{"formula": "Mg4SiGeO8", "sg": "F-43m", "xc": "DFT (r2SCAN)", "mean clamped-ion dielectric constant": 3.030, "mean long-wavelength refractive index": 1.741, "Δn (n_e − n_o)": 0.000}
{"formula": "GeO6Pb3", "sg": "R-3, No. 148", "xc": "DFT-PBEsol", "remark": "doubtful", "mean clamped-ion dielectric constant": 9.133, "mean long-wavelength refractive index": 3.022}
{"formula": "CdLiO2Rb", "sg": "P3m1, No. 156", "xc": "r²SCAN+D3(BJ)", "mean clamped-ion dielectric constant": 3.732, "mean long-wavelength refractive index": 1.932}
{"formula": "Ca2S3TeTh", "sg": "Amm2, No. 38", "xc": "DFT-PBEsol", "mean clamped-ion dielectric constant": 6.328, "mean long-wavelength refractive index": 2.516}
{"formula": "Al3GaN5Y", "sg": "Imm2, No. 44", "case": "+1.5% biaxial strain in the (100) plane, other dimensions held", "xc": "r²SCAN+D3(BJ)", "mean clamped-ion dielectric constant": 5.219, "mean long-wavelength refractive index": 2.285}
{"formula": "BiCa2Mg2P2SbSr2", "sg": "Cm, No. 8", "xc": "DFT-PBEsol", "remark": "doubtful", "mean clamped-ion dielectric constant": 9.981, "mean long-wavelength refractive index": 3.159}
{"formula": "Ca2SeS", "sg": "R-3m", "xc": "DFT-PBEsol", "mean clamped-ion dielectric constant": 5.543, "mean long-wavelength refractive index": 2.354, "Δn (n_e − n_o)": -0.004}
{"formula": "HfS7SeSn3", "sg": "R3m, No. 160", "xc": "DFT-PBEsol", "remark": "doubtful", "mean clamped-ion dielectric constant": 8.994, "κ_l,avg (300 K) [W/mK]": 2.319, "basal-plane (⊥ c) lattice thermal conductivity at T = 300 K [W/mK]": 2.098, "phonon thermal conductivity along the c-axis at 300 K [W/mK]": 2.762, "mean κ_lat of the monoisotopic crystal at T = 300 K [W/mK]": 2.337, "mean long-wavelength refractive index": 2.999}
{"formula": "ordered Cs0.5Rb0.25K0.25H", "sg": "Cmmm, No. 65", "xc": "DFT (r2SCAN)", "mean clamped-ion dielectric constant": 2.749, "mean long-wavelength refractive index": 1.658}
{"formula": "ilmenite-type LiNbO3", "sg": "R-3", "xc": "r²SCAN+D3(BJ)-ATM", "mean clamped-ion dielectric constant": 4.183, "mean long-wavelength refractive index": 2.045, "Δn (n_e − n_o)": -0.387, "experimental value": "LiNbO3 (R3c): electronic permittivity = 4.5 (single crystal, at 1060 nm, square of refractive index at 1.06 um), refractive index = 2.2 (average index), size of the birefringence = 0.09 (single crystal, at 589 nm)"}
{"formula": "ordered LiMg0.5Zn0.5H3", "sg": "R3, No. 146", "xc": "DFT (LDA)", "mean clamped-ion dielectric constant": 5.207, "mean long-wavelength refractive index": 2.282, "Δn (n_e − n_o)": 0.043}
{"formula": "rock-salt silver(I) bromide", "xc": "DFT (LDA)", "mean clamped-ion dielectric constant": 6.930, "mean long-wavelength refractive index": 2.632, "Δn (n_e − n_o)": 0.000, "experimental value": "electronic permittivity = 4.68, refractive index = 2.25 (bromyrite, at 589 nm, cubic)"}
{"formula": "CsI4In2Tl", "sg": "P2/m, No. 10", "xc": "DFT-PBEsol", "mean clamped-ion dielectric constant": 5.612, "mean long-wavelength refractive index": 2.369}
{"formula": "Ag2Al2SSe3", "sg": "C2", "xc": "r²SCAN+D3(BJ)-ATM", "mean clamped-ion dielectric constant": 5.898, "mean long-wavelength refractive index": 2.429}
{"formula": "zinc-blende CdTe", "sg": "F-43m", "xc": "DFT (r2SCAN)", "remark": "doubtful", "mean clamped-ion dielectric constant": 7.527, "κ_l,avg (300 K) [W/mK]": 6.410, "mean κ_lat of the monoisotopic crystal at T = 300 K [W/mK]": 6.548, "mean long-wavelength refractive index": 2.744, "experimental value": "electronic permittivity = 7.2 (cubic), thermal conductivity = 5.85 W/(m K) (sphalerite, 300 K), refractive index = 2.69 (single crystal, typical value)"}
{"formula": "Ba2La2O2Se3", "sg": "C2/m", "xc": "DFT (r2SCAN)", "mean clamped-ion dielectric constant": 4.976, "mean long-wavelength refractive index": 2.231}
{"formula": "IrKSe2", "sg": "R-3m, No. 166", "xc": "DFT-PBEsol", "remark": "doubtful", "mean clamped-ion dielectric constant": 10.81, "mean long-wavelength refractive index": 3.287}
{"formula": "Cl4O2Rb2Ru", "sg": "I4/mmm, No. 139", "xc": "DFT (r2SCAN)", "mean clamped-ion dielectric constant": 2.881, "mean long-wavelength refractive index": 1.697}
{"formula": "GaGeLiS3Se", "sg": "P1, No. 1", "xc": "r²SCAN+D3(BJ)-ATM", "mean clamped-ion dielectric constant": 5.081, "mean long-wavelength refractive index": 2.254}
{"formula": "B2PbS3Se", "sg": "C2, No. 5", "xc": "DFT (r2SCAN)", "mean clamped-ion dielectric constant": 7.400, "mean long-wavelength refractive index": 2.720}
{"formula": "Zn2GeSiP4", "sg": "I-4", "xc": "r²SCAN+D3(BJ)-ATM", "mean clamped-ion dielectric constant": 9.990, "mean long-wavelength refractive index": 3.161}
{"formula": "ordered Ga0.5Al0.5Se", "sg": "P-6m2, No. 187", "xc": "DFT (LDA)", "remark": "doubtful", "mean clamped-ion dielectric constant": 7.583, "mean long-wavelength refractive index": 2.754}
{"formula": "Al7As2P4Sb", "sg": "P1, No. 1", "xc": "DFT (r2SCAN)", "mean clamped-ion dielectric constant": 8.119, "mean long-wavelength refractive index": 2.849}
{"formula": "KTe (dipotassium ditelluride)", "sg": "Pbam, No. 55", "case": "-2.4% biaxial strain in the (001) plane", "xc": "DFT-PBEsol", "remark": "doubtful", "mean clamped-ion dielectric constant": 9.167, "mean long-wavelength refractive index": 3.028}